DFT results

gas-phase dissociative ionization e⁻ + SiCl(NMe2) → SiCl + NMe2⁺ (rearranged) + 2 e⁻
functional: r²SCAN-D4//ωB97X-D3(BJ)
remark: not checked against measurements
thermochemical threshold energy at 0 K: 9.80 eV